Computed values

According to DFT-LDA, Mg2Ni3Si [R-3m] has a density of states within about 0.2 eV of the Fermi level of 0.387 states/eV per atom.
According to HSE06 hybrid DFT, CuLa<sub>2</sub>NiSi<sub>4</sub> [Amm2, No. 38] has a density of states within about 0.2 eV of the Fermi level of 0.200 states/eV per atom.